Computed values

Within HSE06, Zr$_{3}$Sc$_{3}$Ru$_{2}$Rh$_{4}$ [I4/mmm] is found to have a N(E) within ~0.4 eV of E$_{F}$ of 0.347 states/eV per atom.

ZnCd3SSe2Te [P1] was studied in PET-OMat-S (machine-learned potential), where its incompressibility equals 46 GPa.

A15 W (+1.5% biaxial strain in the (001) plane) was studied in r²SCAN+rVV10, where its N(E) within ~0.2 eV of E$_{F}$ equals 0.292 states/eV per atom, its strain energy per atom equals 15.60 meV/atom and its average in-plane stress (tensile positive) equals 10.22 GPa.

TaV$_{5}$Se$_{4}$ [Cmmm] was studied in vdW-DF-C09 (remark: doubtful: it includes the strain energy of another functional's geometry), where its heat of formation equals -0.51 eV per atom.

Within MACE-MPA-0 (machine-learned potential), Pb$_{5}$STe$_{4}$ [R3m] (remark: doubtful: it relaxed to a cell whose proportions differ from the given one's by over 8%) is found to have a volume of 44.2 Å3/atom.

FrK$_{3}$Br$_{4}$ [Cmmm] was studied in PBEsol, where its m$_{e}$* equals 0.36 m_e.

Within r2SCAN, MgLaScCd [F$\bar{4}$3m] is found to have a volume of 26.7 Å3/atom.

Within PET-OMat-S (machine-learned potential), Ti3RuCd2 [P4/mmm] (remark: without LO-TO splitting) is found to have a highest phonon wavenumber at q = 0 (without LO–TO splitting) of 291 cm⁻¹.